r2SCAN+rVV10//rev-vdW-DF2 predicts that the overall reaction MoF6 (g) + 2SiCl4 (g) + 7H2 (g) → MoSi2 (s) + 8HCl (g) + 6HF (g) (remark: this method missed its lab check, putting depositions too far uphill) has an electronic reaction energy ΔEr of 6.35 eV, a reaction free energy at 200 °C with each gas at 1 bar of 3.60 eV, a reaction free energy at 300 °C with each gas at 1 bar of 2.96 eV and a reaction free energy at 400 °C with each gas at 1 bar of 2.31 eV.
optB88-vdW//rev-vdW-DF2 predicts that the reaction W((CH3)3CN)2(N(CH3)2)2(g) + 12 HCOOH(g) → W(s) + 24 CO(g) + 27 H2(g) + 2 N2(g) (remark: this method missed its lab check, putting depositions too far uphill) has an electronic reaction energy ΔEr of 33.70 eV, a reaction free energy at 200 °C with each gas at 1 bar of 0.96 eV, a reaction free energy at 300 °C with each gas at 1 bar of -4.45 eV and a reaction free energy at 400 °C with each gas at 1 bar of -9.90 eV.
rev-vdW-DF2 predicts that the reaction Co(acac)2(g) + 6 HCOOH(g) → Co(s) + 16 CO(g) + 13 H2(g) (acac: acetylacetonate) (remark: this method missed its lab check, putting depositions too far uphill) has an electronic reaction energy ΔEr of 20.84 eV, a reaction free energy at 200 °C with each gas at 1 bar of 2.65 eV, a reaction free energy at 300 °C with each gas at 1 bar of -0.41 eV and a reaction free energy at 400 °C with each gas at 1 bar of -3.49 eV.
rev-vdW-DF2 predicts that the reaction 2 NiCp2(g) + 3 AlI3(g) + 13/2 H2(g) → Ni2Al3(s) + 4 CpH(g) + 9 HI(g) (remark: this method missed its lab check, putting depositions too far uphill) has an electronic reaction energy ΔEr of 3.20 eV, a reaction free energy at 200 °C with each gas at 1 bar of 2.11 eV, a reaction free energy at 300 °C with each gas at 1 bar of 1.86 eV and a reaction free energy at 400 °C with each gas at 1 bar of 1.64 eV.
optB88-vdW//rev-vdW-DF2 gives the reaction Cu(hfac)(cod)(g) + 3/8 Si2H6(g) → Cu(s) + 3/4 SiH3OC(CF3)(CHC(CF3)(O))(g) + 5/8 cyclo[CH2CHCHCH2CHCHCHCH](g) + 3/8 cyclo[CHCHCHCHCHCHCHCH](g) + 3/8 C2H4(g) + 1/2 CO(g) + 3/2 HF(g) (cod: 1,5-cyclooctadiene, hfac: hexafluoroacetylacetonate) (remark: this method missed its lab check, putting depositions too far uphill) an electronic reaction energy ΔEr of 1.26 eV, a reaction free energy at 200 °C with each gas at 1 bar of -1.11 eV, a reaction free energy at 300 °C with each gas at 1 bar of -1.56 eV and a reaction free energy at 400 °C with each gas at 1 bar of -2.00 eV.
RPBE//rev-vdW-DF2 predicts that the reaction Pt(CH3)3Cp(g) + 8 H2O(g) → Pt(s) + 8 CO(g) + 15 H2(g) (remark: this method missed its lab check, putting depositions too far uphill) has an electronic reaction energy ΔEr of 11.67 eV, a reaction free energy at 200 °C with each gas at 1 bar of 0.13 eV, a reaction free energy at 300 °C with each gas at 1 bar of -1.63 eV and a reaction free energy at 400 °C with each gas at 1 bar of -3.41 eV.
r2SCAN+rVV10//rev-vdW-DF2 predicts that the reaction of MoF5(g) with 5 Al(CH3)3(g) to give Mo(s), 5 Al(CH3)2F(g) and 5/2 C2H6(g) (remark: this method missed its lab check, putting depositions too far uphill) has an electronic reaction energy ΔEr of -8.00 eV, a reaction free energy at 200 °C with each gas at 1 bar of -8.28 eV, a reaction free energy at 300 °C with each gas at 1 bar of -8.39 eV and a reaction free energy at 400 °C with each gas at 1 bar of -8.48 eV.
optB88-vdW//rev-vdW-DF2 gives the reaction 59/6 NiAl(s) + Ni(dmap)2(g) → 13/6 Ni5Al3(s) + 2/3 Al2O3(s) + 2 AlN(s) + 4 C(s) + 6 CH4(g) (dmap: 1-dimethylamino-2-propoxide) (remark: this method missed its lab check, putting depositions too far uphill) an electronic reaction energy ΔEr of -14.14 eV, a reaction free energy at 200 °C with each gas at 1 bar of -17.61 eV, a reaction free energy at 300 °C with each gas at 1 bar of -18.21 eV and a reaction free energy at 400 °C with each gas at 1 bar of -18.80 eV.
optB88-vdW//rev-vdW-DF2 predicts that the reaction 5 Ti(CH3)2Cp2(g) + 9 SiH2I2(g) → Ti5Si3(s) + 10 CpH(g) + 6 SiHI3(g) + 5 C2H4(g) + 6 H2(g) (remark: this method missed its lab check, putting depositions too far uphill) has an electronic reaction energy ΔEr of 8.54 eV, a reaction free energy at 200 °C with each gas at 1 bar of -0.74 eV, a reaction free energy at 300 °C with each gas at 1 bar of -2.53 eV and a reaction free energy at 400 °C with each gas at 1 bar of -4.28 eV.
RPBE//rev-vdW-DF2 predicts that the overall reaction TiI4 (g) + 2SiCl4 (g) + 6H2 (g) → TiSi2 (s) + 8HCl (g) + 4HI (g) (remark: this method missed its lab check, putting depositions too far uphill) has an electronic reaction energy ΔEr of 8.30 eV, a reaction free energy at 200 °C with each gas at 1 bar of 5.91 eV, a reaction free energy at 300 °C with each gas at 1 bar of 5.43 eV and a reaction free energy at 400 °C with each gas at 1 bar of 4.96 eV.
r2SCAN+rVV10//rev-vdW-DF2 gives the reaction HfCp2Cl2(g) + 0.7674 Si2H6(g) → HfSi(s) + 1.581 CpH(g) + 0.5349 SiCl2(g) + 1.047 C2H4(g) + 0.9302 HCl(g) (remark: this method missed its lab check, putting depositions too far uphill) an electronic reaction energy ΔEr of 3.62 eV, a reaction free energy at 200 °C with each gas at 1 bar of 2.02 eV, a reaction free energy at 300 °C with each gas at 1 bar of 1.67 eV and a reaction free energy at 400 °C with each gas at 1 bar of 1.33 eV.
RPBE//rev-vdW-DF2 gives the reaction Ni(EtCp)2(g) + 28 O3(g) → Ni(s) + 14 CO2(g) + 9 H2(g) + 28 O2(g) (remark: this method missed its lab check, putting depositions too far uphill) an electronic reaction energy ΔEr of -96.29 eV, a reaction free energy at 200 °C with each gas at 1 bar of -111.47 eV, a reaction free energy at 300 °C with each gas at 1 bar of -114.41 eV and a reaction free energy at 400 °C with each gas at 1 bar of -117.31 eV.